{"formula": "Mg4ZnSe5", "sg": "R3m", "case": "Zn vacancy", "xc": "HSE06", "remark": "further charges may be stable", "(2+/0) transition level above the valence band [eV]": 0.81, "(2+/0) transition level below the conduction band [eV]": 2.24, "(0/-) acceptor level above the valence band [eV]": 1.39, "(0/-) acceptor level below the conduction band [eV]": 1.65, "(-/2-) double acceptor level above the valence band [eV]": 1.42, "(-/2-) double acceptor level below the conduction band [eV]": 1.63}
{"formula": "HfZrO4", "sg": "Pc", "case": "W on Hf's site next to Y on Zr's site, an ordered alloy", "xc": "r2SCAN", "remark": "some electrons of W_Hf–Y_Zr(-4) may be the host's own; some electrons of W_Hf–Y_Zr(-5) may be the host's own", "(4-/5-) transition level above the valence band [eV]": 4.59}
{"formula": "Ag3Sn2Si3P6", "sg": "I-43m", "case": "Sn vacancy (VSn)", "xc": "HSE06", "remark": "further charges may be stable", "(0/-) acceptor level above the valence band [eV]": 0.02, "(0/-) acceptor level below the conduction band [eV]": 0.49, "(-/2-) double acceptor level above the valence band [eV]": 0.10, "(-/2-) double acceptor level below the conduction band [eV]": 0.42}
{"formula": "PtTeSe4", "sg": "C2/m", "case": "Nb on Te's site", "xc": "r2SCAN+rVV10 with HSE06 band edges", "(+/-) transition level above the valence band [eV]": 0.27, "(+/-) transition level below the conduction band [eV]": 0.15}